Simulation summary

- w-aluminum nitride, complex formed by a vacant Al site and an Y-on-Al substitution, net spin 3 μB at charge 0 and 2 μB at charge -1: HISS (remark: the spin is unsure; from an extrapolated curve; such barriers missed their lab check, and real ones can be far lower) classical capture barrier from the configuration-coordinate curves (hole capture at charge -1) 0.95 eV
- gas-phase negative ion formation via e⁻ + SbF2Br → SbF2 + Br⁻: CCSD(T)//ωB97X-D3(BJ) (remark: not checked against measurements) thermochemical threshold energy at 0 K -0.25 eV
- non-crystalline In–Ga–Zn oxide with [In]:[Ga]:[Zn] = 1:3:2, Ga atom (neighbours O at 1.89, 1.90, 1.98 and 2.08 Å; H at 1.83 Å; nearest metal Zn at 2.87 Å; 1.76 Å from the defect) at an O vacancy holding one H (charge -1; as H on metal; the missing O was bonded to 2 In and 1 Ga; nearest metals Ga at 1.8 Å, In at 1.8 Å, In at 2.0 Å, Ga at 3.2 Å and Ga at 3.2 Å): LAK on r2SCAN geometries (remark: such values missed their lab check; a learned potential made the glass; it may ionize in a larger cell; metals trap two of the electrons, and in HSE06 such forms are almost never as stable as charge +1) quadrupole coupling C_Q of ⁷¹Ga -12.3 MHz, field-gradient asymmetry η 0.75
- Si42C10O64 model of amorphous silicon oxycarbide containing 9 at.% carbon and no hydrogen, one CH4 molecule, at one cell's bottleneck, in a ring of 12 Si, 1 C and 11 O atoms, centred 2.7 Å from the nearest atom of the undisturbed glass, closest contact H to O 2.16 Å: rev-vdW-DF2 on r2SCAN+rVV10 geometries (remark: not checked against measurements; the glass is a bond-switching model) barrier to permeation (highest point of the easiest path through the glass, relative to the free gas) 0.09 eV, barrier to diffusion (highest point of the easiest path through the glass, relative to the lowest site) 0.44 eV
- Si(001)-2x1 with a chemisorbed H layer, loss peak (mostly the Ge-H stretch of GeH2 bonded to two Si; the lower in wavenumber of 2 such) in the infrared difference spectrum (after less before, reacting groups only, field normal to the surface, 20 cm-1 line width) of the step H* + H* → H2(g) (with both atoms from the first of two neighbouring top atoms that aren't dimerised (SiH-H and GeH-H); each site atom also has an outer H), 2.4 nm² cell: r2SCAN+rVV10 (remark: the product may have lower forms) harmonic wavenumber 2085 cm-1
- breaking of the Si-O bond of Si(OH)2-O by H3PO4 under aqueous conditions in strained SiO2 modeled as the cyclic cluster Si(OH)2O(SiH2O), 3 further explicit waters, etchant at 1 mol/L, associative path: ωB97M-V/SMD//B3LYP-D4 (remark: this method missed its lab check) electronic energy of the reactant complex relative to the separated reactants -52.9 kJ/mol, electronic energy of the first transition state relative to the separated reactants (Si-O forms) -45.6 kJ/mol, electronic energy of the first intermediate relative to the separated reactants (adduct) -70.6 kJ/mol, electronic energy of the second intermediate relative to the separated reactants (adduct) -63.7 kJ/mol, electronic energy of the third transition state relative to the separated reactants (Si-O breaks and 2 H transfers) -43.8 kJ/mol, electronic energy of the product complex relative to the separated reactants -146.1 kJ/mol
- aqueous etch step in which acetic acid breaks the Ge-O bond of the GeO2 model cluster Ge(OH)3-OGe(OH)3, 3 further explicit waters, etchant at 1 mol/L, associative path: ωB97M-V/SMD//B3LYP-D4 (remark: this method missed its lab check) Gibbs energy barrier at 25 °C (largest rise from the reactants or any minimum reached first) 48.4 kJ/mol, log10 of the Eyring rate per bond in s⁻¹ (25 °C, 1 mol/L of etchant) 4.3, log10 of the second-order Eyring rate constant per bond in L mol⁻¹ s⁻¹ (25 °C, dilute limit) 4.3
- non-crystalline In–Ga–Zn oxide with [In]:[Ga]:[Zn] = 1:3:6, O vacancy (charge +1; the missing O was bonded to 2 Ga and 1 Zn; nearest metals Ga at 1.7 Å, Zn at 2.6 Å, Zn at 3.1 Å, Ga at 3.2 Å and Zn at 3.5 Å): r²SCAN (remark: not checked against measurements; a learned potential made the glass; this form is never the stable one in HSE06) standard deviation of the whole ESR pattern from In, Ga and H hyperfine splittings 134.0 mT, standard deviation of the whole ESR pattern from In, Ga and H hyperfine splittings (without the nucleus that adds most) 27.3 mT, participation ratio of the spin (as a share of a cell of about 150 atoms) 0.025
- Ge4Se3S [P-1, triclinic], C-on-Ge substitution, an ordered alloy, on the 2i site with 3 Se neighbours at a mean 2.55 Å: HSE lowest stable charge 0.00 e
- gaseous CH2=C=O, name: ketene: PBE0-D3(BJ)//ωB97X-D3(BJ) (remark: this method's mean absolute error is over its lab check's limit; the ion is at best metastable) adiabatic electron affinity -0.23 eV
- a perfect crystal of fcc Ir, pulled normal to (111) at 0 K with the lateral lattice held and no shear, in its smallest cell, which allows no slip: r²SCAN (remark: not checked against measurements) ideal tensile strength (the highest normal stress) 53.6 GPa
- aqueous cleavage of the Si-O bond of Si(OH)3-OCH3 (a cluster model of deposited SiO2) by water, 3 further explicit waters, in pure water, associative path: ωB97M-V/C-PCM//B3LYP-D4 (remark: this method missed its lab check) Gibbs energy barrier at 25 °C (largest rise from the reactants or any minimum reached first) 97.8 kJ/mol, log10 of the Eyring rate per bond in s⁻¹ (25 °C, in pure water) -4.3
- gaseous Sn(OEt)2: PBE0-D3(BJ) dipole moment 1.72 D, HOMO energy -7.21 eV, calculated HOMO-LUMO gap 5.26 eV, zero-point energy 366.4 kJ/mol, standard entropy at 298 K 428 J/(mol K), harmonic wavenumber of the strongest infrared band 1129 cm-1
- silicon nitride (Si3N4) [P6_3/m, hexagonal], β-Si3N4-type structure, in compression along [0001], other stresses relaxed: r²SCAN (remark: not checked against measurements; in r2SCAN an instability sets in before the peak) ratio of the ideal strength to the Young's modulus 0.505
- cobalt (Co) [P6_3/mmc, hexagonal], N atoms dispersed at random in the lattice interstices, 3.1 per 100 lattice sites, begun with parallel moments, atoms at rest, averaged over directions, two spin channels in parallel: LDA + Kubo-Greenwood on PBEsol geometries (remark: not checked against measurements; spin mixing could raise it) residual resistivity 22.8 μΩ cm, residual resistivity per defect concentration 7.3 μΩ cm per % of sites
- hydrolytic cleavage of the germanium–silicon bond of the SiGe model compound Ge(SiH3)2F-SiH3 by H2O in an aqueous medium, 3 further explicit waters, in pure water, an alternative to the lowest path found, direct path with no adduct: r2SCAN-D4/SMD//B3LYP-D4 (remark: this method missed its lab check; ωB97M-V's barriers for Ge and SiGe are far above those from measured etch rates) Gibbs energy barrier at 25 °C (largest rise from the reactants or any minimum reached first) 161.0 kJ/mol
- gas-phase reaction SiI3CH2CHCH2 → CH2CHCH2I + SiI2: r2SCAN+rVV10//PBE0-D3(BJ) (remark: not checked against measurements) reaction enthalpy at 298 K 269.4 kJ/mol
- non-crystalline In–Ga–Zn oxide with [In]:[Ga]:[Zn] = 2:3:1, O atom (bonded to 1 In, 1 Ga and 1 Zn at 1.80 to 2.16 Å), defect-free, quenched sample 1: LAK on r2SCAN geometries (remark: such values missed their lab check; a learned potential made the glass) quadrupole coupling C_Q of ¹⁷O 3.97 MHz
- Si2H6* dissociation to SiH3SiH2* + H* on O/Ru(0001) with 5.9 O atoms/nm², 1.02 nm² cell: r2SCAN+rVV10//rev-vdW-DF2 (remark: the same calculation in rev-vdW-DF2 missed its lab check on clean surfaces' barriers) energy of the transition state relative to the gas-phase reactant -4.56 eV
- the aqueous conversion of [SiF(OH)4]⁻ (trigonal bipyramidal, singlet) to [SiOF(OH)2]⁻ (tetrahedral, singlet), balanced by liquid water: PBE0-D3(BJ)/SMD//B3LYP-D4 with no outer waters (remark: not checked against measurements) standard Gibbs energy change at 25 °C 2.4 kJ/mol
- Si0.5Ge0.5(100)-(2×1), with one H on each dimer atom, surface Si atom (bonded to H and 2 Ge, and to O of the adsorbate; 0.3 Å above the adsorbate-free surface's top heavy atom) beside reacted N2O (split into N2 (with no bond to the surface) and O (on Si)), coverage 0.82 per nm²: r2SCAN+rVV10 (remark: one random arrangement of the alloy; other products may be lower) bond length Si-H 1.49 Å, shortest bond length Si-Ge 2.37 Å, longest bond length Si-Ge 2.44 Å, bond length Si-O (to the adsorbate) 1.64 Å
- (101) face of alpha-cristobalite SiO2 carrying 4.9 hydroxyls per square nanometre as single silanols, C atom (in C7H15N2, which has no bond to the surface; bonded to 3 H and N; one of 2 alike) of reacted N,N'-dimethyl-2,4-pentanediimine (enamine) (turned into C7H15N2 (with H from the slab, with no bond to the surface)), coverage 0.61 per nm²: r2SCAN+rVV10 (remark: other products may be lower) bond length C-H 1.09 Å, bond length C-N 1.45 Å, height above the adsorbate-free surface's top heavy atom 1.5 Å
- SiCl3F* → SiCl2F* + Cl* on the Si-terminated Mo5Si3(110) surface: RPBE//rev-vdW-DF2 (remark: not checked against measurements) reaction energy (each species adsorbed separately) -0.84 eV
- reaction Ti(N(CH3)2)3Cp(g) + 2 SiHCl3(g) + 3 H2(g) → TiSi2(s) + 3 CH3NCH2(g) + 5/2 C2H4(g) + 6 HCl(g): optB88-vdW//rev-vdW-DF2 (remark: this method missed its lab check, putting depositions too far uphill) electronic reaction energy 9.19 eV, reaction free energy with each gas at 1 bar (200 °C) 4.75 eV, reaction free energy with each gas at 1 bar (300 °C) 3.87 eV, reaction free energy with each gas at 1 bar (400 °C) 3.00 eV
- carbon-doped InP (F-43m) with a dopant concentration of 3.1×10²⁰ atoms/cm³ (1.56% of the phosphorus replaced), periodic array of neutral dopants, at the undoped r2SCAN+rVV10 lattice, no spin-orbit coupling: r²SCAN (remark: not checked against measurements) Fermi level below the valence band edge (undoped host with as many holes in rigid bands) 0.112 eV, density of states at the Fermi level (undoped host with as many holes in rigid bands) 4.2e+21 per eV per cm³
- non-crystalline In–Ga–Zn oxide with [In]:[Ga]:[Zn] = 2:1:1, In atom (bonded to 6 O; 3.13 Å from the defect) at interstitial H (charge +1; as a hydroxyl; nearest metals Ga at 2.5 Å, Zn at 2.6 Å, In at 2.7 Å, Zn at 2.8 Å and In at 3.0 Å): LAK on r2SCAN geometries (remark: such values missed their lab check, which had only other elements; a learned potential made the glass; includes a lasting rearrangement of the glass) quadrupole coupling C_Q of ¹¹⁵In 263 MHz
- single copper adatom on copper (100) with zinc on a quarter of the top-layer lattice sites: transition-state theory on r2SCAN+rVV10 (remark: not checked against measurements; the added element's arrangement is assumed) rate per path of hopping in the easiest direction (25 °C) 220 s⁻¹, rate per path of hopping in the easiest direction (100 °C) 25000 s⁻¹, rate per path of hopping in the easiest direction (250 °C) 5.4e+06 s⁻¹, rate per path of hopping in the easiest direction (400 °C) 1.1e+08 s⁻¹
- indium gallium zinc oxide (ZnInGaO4) [R3m, rhombohedral], Y-on-Zn substitution, ordered model, charge +1, no free-carrier scattering, 1e20 defects/cm³, averaged over directions: HSE06 (partly with r2SCAN force constants) + T-matrix and Boltzmann transport (remark: the same calculation in r2SCAN missed its lab check on dopants that give free carriers; the real, disordered material conducts heat much less well) lattice thermal conductivity at 300 K (with only the defect's mass change) 24.7 W/(m K)
- ScRh3B [Pm-3m], r2SCAN structure: r2SCAN + Boltzmann transport with a constant mean free path (remark: this method missed its lab check) apparent carrier density from the size of the mean Hall coefficient at 295 K 5.12 ×10²² cm⁻³, Hall mobility at 295 K per nm of mean free path 0.987 cm²/(V s)
- fluorinated (10-10)-oriented wurtzite ZnO, fluorine areal density 11.9×10¹⁴ cm⁻², top Zn atom (originally bonded to 4 F and 1 O) carrying 2 Me2amd (the surface has 2 F fewer; Me2amd = N,N'-dimethylacetamidinate), 1.34 nm² cell: r2SCAN+rVV10 (remark: the surface is metastable, as it has a lower form) Bader charge of the Zn atom 1.28 e, total Bader charge of the ligands -0.92 e, outward displacement of the Zn atom 1.65 Å, length of the Zn atom's shortest bond to the surface 1.97 Å, number of the Zn atom's remaining bonds to the surface 2
- dissociation of adsorbed SiH3Br into SiH2Br* and H* on Si-terminated t-WSi2(112) (tetragonal): harmonic transition-state theory on RPBE//rev-vdW-DF2 log10 of the backward rate constant in s⁻¹ (300 °C, per site at unit coverages) -2.6, log10 of the reaction probability per collision from the gas (300 °C) -9.8
- reaction V(NH2)4(g) + e⁻ → V(NH2)3⁺(g) + NH2(g) + 2e⁻: PBE0-D3(BJ)//ωB97X-D3(BJ) (remark: not checked against measurements) thermochemical threshold energy at 0 K 10.09 eV